DFT results

InGaAlSb3 in Imm2, no. 44, Mg_In defect, Δμ at the growth limit of lowest defect ΔHf | r²SCAN+rVV10 with HSE06 band edges | ΔEf(q = 0) with the Fermi energy at the VBM: 0.66 eV | ΔEf(q = -1) with the Fermi energy at the VBM: 0.69 eV
ZnSiAsP in I212121, no. 24, O_P defect, Δμ at the growth limit of lowest defect ΔHf | r²SCAN with HSE06 band edges (remark: further charges may be stable) | ΔEf(q = +1) with the Fermi energy at the VBM: 1.14 eV | ΔEf(q = -1) with the Fermi energy at the VBM: 3.79 eV